First-principles data

DFT (r2SCAN) predicts that a Ga atom (bonded to 5 O; 3.88 Å from the defect) at an O vacancy (charge +2; the missing O was bonded to 3 Ga; nearest metals Ga at 1.8 Å, Ga at 2.1 Å, Ga at 2.4 Å, Ga at 2.8 Å and Ga at 3.3 Å) in Ga2O3 in the amorphous state (remark: not checked against measurements; a learned potential made the glass; the structure isn't a minimum in HSE06; includes a lasting rearrangement of the glass; without the cell's charged background, about 0.2 eV higher per unit of positive charge; with the core hole its sign may differ) has an initial-state Ga 1s core-level binding energy shift relative to the Ga average in the defect-free film of -0.10 eV and a Ga 1s binding energy shift in the initial-state approximation, relative to the same atom without the defect of -0.16 eV.

DFT (r2SCAN) gives a Ga atom (bonded to 4 O; 3.98 Å from the defect) at an O vacancy (charge +2; the missing O was bonded to 4 Zn; nearest metals Zn at 1.9 Å, Zn at 2.1 Å, Zn at 2.4 Å, Zn at 3.0 Å and Zn at 3.3 Å) in amorphous Ga-Zn oxide (Ga:Zn = 1:2) (remark: not checked against measurements; a learned potential made the glass; without the cell's charged background, about 0.2 eV higher per unit of positive charge; with the core hole its sign may differ) an initial-state Ga 1s core-level binding energy shift relative to the Ga average in the defect-free film of -0.02 eV and a Ga 1s binding energy shift in the initial-state approximation, relative to the same atom without the defect of -0.10 eV.

DFT (r2SCAN) predicts that a Ga atom (bonded to 4 O; to 5 O without the defect; 3.89 Å from the defect) at an O vacancy (charge +2; the missing O was bonded to 2 Ga and 1 Zn; nearest metals Ga at 2.1 Å, Ga at 2.5 Å, Zn at 2.6 Å, Ga at 2.9 Å and Ga at 3.3 Å) in a-GaZnO (Ga:Zn = 5:1) (remark: not checked against measurements; a learned potential made the glass; includes a lasting rearrangement of the glass; without the cell's charged background, about 0.2 eV higher per unit of positive charge; with the core hole its sign may differ) has an initial-state Ga 1s core-level binding energy shift relative to the Ga average in the defect-free film of 0.68 eV and a Ga 1s binding energy shift in the initial-state approximation, relative to the same atom without the defect of 0.51 eV.

DFT (r2SCAN) gives a Ga atom (with a share of the trapped electrons; neighbours O at 1.84, 1.90 and 1.94 Å; nearest metal Ga at 2.42 Å; 1.64 Å from the defect) at an O vacancy (charge 0; the missing O was bonded to 3 Ga; nearest metals Ga at 1.5 Å, Ga at 1.6 Å, Ga at 2.3 Å, In at 3.5 Å and Ga at 3.7 Å) in a-InGaO (In:Ga = 1:5) (remark: not checked against measurements; a learned potential made the glass; with the core hole its sign may differ) an initial-state Ga 1s core-level binding energy shift relative to the Ga average in the defect-free film of 0.09 eV and a Ga 1s binding energy shift in the initial-state approximation, relative to the same atom without the defect of -0.06 eV.

DFT (r2SCAN) predicts that a Ga atom (bonded to 4 O; 2.98 Å from the defect) at an O vacancy (charge 0; the missing O was bonded to 2 Ga and 1 Zn; nearest metals Zn at 1.4 Å, Ga at 1.7 Å, Ga at 3.0 Å, Ga at 3.1 Å and Ga at 3.4 Å) in a-GaZnO (Ga:Zn = 1:1) (remark: not checked against measurements; a learned potential made the glass; with the core hole its sign may differ) has an initial-state Ga 1s core-level binding energy shift relative to the Ga average in the defect-free film of 0.09 eV and a Ga 1s binding energy shift in the initial-state approximation, relative to the same atom without the defect of 0.29 eV.

DFT (r2SCAN) gives a Ga atom (bonded to 4 O; 3.56 Å from the defect) at interstitial H (charge +1; as a hydroxyl; nearest metals Ga at 2.4 Å, Ga at 2.6 Å, In at 2.8 Å, In at 3.1 Å and Zn at 3.3 Å) in low-density amorphous InGaZnO4 (5.24 g/cm³) (remark: not checked against measurements; a learned potential made the glass; includes a lasting rearrangement of the glass; without the cell's charged background, about 0.2 eV higher per unit of positive charge; with the core hole its sign may differ) an initial-state Ga 1s core-level binding energy shift relative to the Ga average in the defect-free film of -0.20 eV and a Ga 1s binding energy shift in the initial-state approximation, relative to the same atom without the defect of -0.05 eV.